According to r2SCAN, under hydrostatic pressure, Sc2TiO5 in #36 has a bulk modulus from hydrostatic compression of 172 GPa. According to r2SCAN, under hydrostatic pressure, tetragonal diiron boride in #140 has a bulk modulus from hydrostatic compression of 230.8 GPa. At the r2SCAN, under hydrostatic pressure level, MnP-type FeP in Pnma shows a bulk modulus from hydrostatic compression of 166 GPa. According to r2SCAN, under hydrostatic pressure, D019 Mn3Ge has a bulk modulus from hydrostatic compression of 70.5 GPa.